DFT results

Task: estimate the MN15-L result for Cs2MnCl4Br2 in I4/mmm (remark: doubtful).
Answer: orientationally averaged effective hole mass (harmonic average) 1.815 m0

Q: What does r2SCAN give for SrCaCd4O6 in C2 (remark: doubtful)?
A: The orientationally averaged effective hole mass (harmonic average) is 1.016 m0.

Q: What does PBEsol give for Rb5LiSOTe in P4mm (remark: doubtful)?
A: The orientationally averaged effective hole mass (harmonic average) is 1.971 m0.

Task: estimate the PBEsol result for ordered Ba0.5Ca0.5N6 in Pm (remark: doubtful).
Answer: orientationally averaged effective hole mass (harmonic average) 5.249 m0